Calculated properties

I2 Se1 Sr2 (#166) (in the unit cell of Sr2TeI2) was studied in r²SCAN+D3(BJ), where its VRH shear modulus G equals 6.52 GPa, its E_Hill equals 15.29 GPa, its C11 equals 31.51 GPa, its C12 equals 4.89 GPa and its C13 equals 1.80 GPa.

F8 Lu1 Sr1 Y1 (#12) was studied in PET-MAD-S 1.6 (machine-learned potential), where its VRH shear modulus G equals 34.46 GPa, its E_Hill equals 91.74 GPa, its maximum zone-centre vibrational frequency of the computational cell equals 494.5 cm^-1, its VRH Poisson's ratio equals 0.331, its polycrystalline longitudinal elastic wave velocity v_l equals 4.815 km s⁻¹ and its transverse wave speed c_T in a polycrystalline solid equals 2.418 km s⁻¹.

O4 Ta1 V1 (#26) was studied in MACE-MPA-0 (machine-learned potential), where its VRH shear modulus G equals 43.54 GPa, its E_Hill equals 113.8 GPa, its VRH Poisson's ratio equals 0.307, its polycrystalline longitudinal elastic wave velocity v_l equals 4.944 km s⁻¹, its transverse wave speed c_T in a polycrystalline solid equals 2.609 km s⁻¹ and its Debye temperature from elastic constants equals 371.2 K.

Within PET-OMat-S (machine-learned potential), FeMn3Pd3 (Cm) (remark: not the ground state) is found to have a VRH shear modulus G of 46.28 GPa, an E_Hill of 123.0 GPa, a VRH Poisson's ratio of 0.329, a polycrystalline longitudinal elastic wave velocity v_l of 4.479 km s⁻¹, a transverse wave speed c_T in a polycrystalline solid of 2.264 km s⁻¹ and a Debye temperature from elastic constants of 312.1 K.

Within PET-MAD-S 1.6 (machine-learned potential), At1 Ba2 Na1 O6 (#225) is found to have a VRH shear modulus G of 53.00 GPa, an E_Hill of 130.7 GPa, a C11 of 161.4 GPa, a C12 of 41.64 GPa, a C44 of 48.85 GPa and a VRH Poisson's ratio of 0.233.

Within PET-OMat-S (machine-learned potential), Cd2 Cu1 V1 (#123) (in the unit cell of VCuGa2) (remark: doubtful: a control may not isolate what it is meant to, or may not be quite as described) is found to have a VRH shear modulus G of 78.65 GPa, an E_Hill of 216.4 GPa, a C11 of 365.7 GPa, a C12 of 242.2 GPa, a C13 of 269.6 GPa and a C33 of 314.7 GPa.

Cu1 Fe1 Ga8 Rh6 (#139) was studied in MACE-MPA-0 (machine-learned potential), where its VRH shear modulus G equals 52.65 GPa, its E_Hill equals 142.4 GPa, its C11 equals 241.1 GPa, its C12 equals 105.4 GPa, its C13 equals 136.8 GPa and its C33 equals 203.3 GPa.

Ca2 O6 S1 Zn1 (#148) was studied in MACE-MPA-0 (machine-learned potential), where its VRH shear modulus G equals 46.89 GPa, its E_Hill equals 126.8 GPa, its VRH Poisson's ratio equals 0.352, its polycrystalline longitudinal elastic wave velocity v_l equals 6.882 km s⁻¹, its transverse wave speed c_T in a polycrystalline solid equals 3.288 km s⁻¹ and its Debye temperature from elastic constants equals 503.2 K.

Within rev-vdW-DF2, AsOF (P21) (started as P1) is found to have a VRH shear modulus G of 10.15 GPa, an E_Hill of 24.85 GPa, a relative energy E_rel (reference: P21 structure) of -0.01 meV atom⁻¹ and a VRH Poisson's ratio of 0.224.

Ba4 O8 Ru1 Ti1 (#65) was studied in MACE-MPA-0 (machine-learned potential), where its VRH shear modulus G equals 47.24 GPa, its E_Hill equals 121.6 GPa, its VRH Poisson's ratio equals 0.287, its polycrystalline longitudinal elastic wave velocity v_l equals 5.068 km s⁻¹, its transverse wave speed c_T in a polycrystalline solid equals 2.768 km s⁻¹ and its Debye temperature from elastic constants equals 365.5 K.

Within PET-OMat-S (machine-learned potential), Cd3 Mg3 S1 Se5 (#156) is found to have a VRH shear modulus G of 16.10 GPa, an E_Hill of 43.21 GPa, a C11 of 67.97 GPa, a C12 of 37.34 GPa, a C13 of 31.66 GPa and a C33 of 72.33 GPa.

Within PET-OMat-S (machine-learned potential), Ge2 Rh1 (#225) is found to have a VRH shear modulus G of 12.79 GPa, an E_Hill of 37.04 GPa, a C11 of 137.4 GPa, a C12 of 109.8 GPa, a C44 of 12.15 GPa and a VRH Poisson's ratio of 0.448.

Within PET-OMat-S (machine-learned potential), Cu1 Pb1 Sc1 (#186) is found to have a VRH shear modulus G of 45.15 GPa, an E_Hill of 113.0 GPa, a C11 of 142.8 GPa, a C12 of 62.34 GPa, a C13 of 42.41 GPa and a C33 of 112.6 GPa.

Within MACE-MPA-0 (machine-learned potential), Au2 Co1 Sc3 (#123) is found to have a VRH shear modulus G of 38.78 GPa, an E_Hill of 102.1 GPa, a C11 of 146.1 GPa, a C12 of 59.71 GPa, a C13 of 74.58 GPa and a C33 of 123.6 GPa.

CaBiF6 (P-3) was studied in SevenNet-l3i5 (machine-learned potential) (remark: doubtful), where its VRH shear modulus G equals 16.25 GPa, its E_Hill equals 42.61 GPa, its maximum zone-centre vibrational frequency of the computational cell equals 496.7 cm^-1, its energy difference ΔE with respect to the R-3 ordered configuration equals 104.1 meV atom⁻¹, its VRH Poisson's ratio equals 0.311 and its polycrystalline longitudinal elastic wave velocity v_l equals 4.252 km s⁻¹.

PtAs (P63/mmc) was studied in PET-OMat-S (machine-learned potential), where its VRH shear modulus G equals 16.15 GPa, its E_Hill equals 46.65 GPa, its C11 equals 166.8 GPa, its C12 equals 112.0 GPa, its C13 equals 119.9 GPa and its C33 equals 256.8 GPa.

Within MACE-MPA-0 (machine-learned potential), Li2 Mg1 S4 Si1 (#121) is found to have a VRH shear modulus G of 19.69 GPa, an E_Hill of 51.00 GPa, a C11 of 66.63 GPa, a C12 of 40.98 GPa, a C13 of 31.08 GPa and a C33 of 46.25 GPa.

Sb1 Sc2 Se1 (#166) was studied in MACE-MPA-0 (machine-learned potential), where its VRH shear modulus G equals 41.48 GPa, its E_Hill equals 102.5 GPa, its C11 equals 111.1 GPa, its C12 equals 32.57 GPa, its C13 equals 47.27 GPa and its C33 equals 104.8 GPa.

Fe2 Sn1 Ti1 (#123) was studied in MACE-MPA-0 (machine-learned potential), where its VRH shear modulus G equals 73.86 GPa, its E_Hill equals 187.9 GPa, its C11 equals 257.9 GPa, its C12 equals 71.49 GPa, its C13 equals 108.6 GPa and its C33 equals 159.7 GPa.

Within PET-OMAD-S+D3(BJ) (machine-learned potential), Al1 Cl6 Cs2 Tl1 (#225) is found to have a VRH shear modulus G of 9.61 GPa, an E_Hill of 25.74 GPa, a C11 of 57.77 GPa, a C12 of 11.20 GPa, a C44 of 4.79 GPa and a VRH Poisson's ratio of 0.340.

ScZn3AlO6 (R3m) was studied in rigid-ion Morse (force field), where its VRH shear modulus G equals 58.30 GPa, its E_Hill equals 158.0 GPa, its C11 equals 261.9 GPa, its C12 equals 154.9 GPa, its C13 equals 127.4 GPa and its C33 equals 288.7 GPa.

Co3 Ni2 Pt2 Ru3 (#99) was studied in MACE-MPA-0 (machine-learned potential), where its VRH shear modulus G equals 113.1 GPa, its E_Hill equals 293.0 GPa, its C11 equals 423.3 GPa, its C12 equals 125.7 GPa, its C13 equals 185.4 GPa and its C33 equals 309.6 GPa.

Within MACE-MPA-0 (machine-learned potential), Fe1 Ir1 Mg1 Sn1 (#216) (remark: doubtful: the cell is unstable against strain in DFT) is found to have a VRH shear modulus G of 37.65 GPa, an E_Hill of 102.9 GPa, a C11 of 144.7 GPa, a C12 of 121.1 GPa, a C44 of 77.60 GPa and a VRH Poisson's ratio of 0.367.

Au1 Ni2 Sn1 (#123) was studied in MACE-MPA-0 (machine-learned potential), where its VRH shear modulus G equals 43.26 GPa, its E_Hill equals 117.3 GPa, its C11 equals 199.0 GPa, its C12 equals 94.85 GPa, its C13 equals 121.4 GPa and its C33 equals 151.8 GPa.

Ni2 Pd4 Ta1 V1 (#21) was studied in PET-OMat-S (machine-learned potential), where its VRH shear modulus G equals 73.21 GPa, its E_Hill equals 194.8 GPa, its VRH Poisson's ratio equals 0.330, its polycrystalline longitudinal elastic wave velocity v_l equals 5.036 km s⁻¹, its transverse wave speed c_T in a polycrystalline solid equals 2.534 km s⁻¹ and its Debye temperature from elastic constants equals 350.1 K.

Within PET-MAD-S 1.6 (machine-learned potential), Ag2CuSiSTe3 (Cm) is found to have a VRH shear modulus G of 16.13 GPa, an E_Hill of 43.81 GPa, a VRH Poisson's ratio of 0.358, a polycrystalline longitudinal elastic wave velocity v_l of 3.583 km s⁻¹, a transverse wave speed c_T in a polycrystalline solid of 1.683 km s⁻¹ and a Debye temperature from elastic constants of 189.6 K.

HfZr3Zn8 (P3m1) was studied in MACE-MPA-0 (machine-learned potential), where its VRH shear modulus G equals 49.26 GPa, its E_Hill equals 125.6 GPa, its C11 equals 161.2 GPa, its C12 equals 56.98 GPa, its C13 equals 64.17 GPa and its C33 equals 145.5 GPa.

Within MACE-MPA-0 (machine-learned potential), CoPd2Zn (P4mm) is found to have a VRH shear modulus G of 46.40 GPa, an E_Hill of 126.1 GPa, a C11 of 200.5 GPa, a C12 of 95.37 GPa, a C13 of 147.7 GPa and a C33 of 174.1 GPa.

Within MACE-MPA-0 (machine-learned potential), Cd1 Co2 Sn1 Zn2 (#38) is found to have a VRH shear modulus G of 48.31 GPa, an E_Hill of 123.2 GPa, a VRH Poisson's ratio of 0.275, a polycrystalline longitudinal elastic wave velocity v_l of 4.504 km s⁻¹, a transverse wave speed c_T in a polycrystalline solid of 2.510 km s⁻¹ and a Debye temperature from elastic constants of 321.6 K.

Within PET-MAD-S 1.6+D3(BJ) (machine-learned potential), Lu1 O4 Sb1 (#141) is found to have a VRH shear modulus G of 53.28 GPa, an E_Hill of 141.9 GPa, a C11 of 240.6 GPa, a C12 of 60.88 GPa, a C13 of 92.65 GPa and a C33 of 305.7 GPa.

Ni1 P2 Pd1 Zr4 (#6) was studied in PET-OMat-S (machine-learned potential), where its VRH shear modulus G equals 67.27 GPa, its E_Hill equals 174.6 GPa, its VRH Poisson's ratio equals 0.298, its polycrystalline longitudinal elastic wave velocity v_l equals 5.765 km s⁻¹, its transverse wave speed c_T in a polycrystalline solid equals 3.095 km s⁻¹ and its Debye temperature from elastic constants equals 396.3 K.

Ge2 H7 N3 O2 (#2) was studied in rVV10, where its VRH shear modulus G equals 6.83 GPa, its E_Hill equals 17.88 GPa and its VRH Poisson's ratio equals 0.308.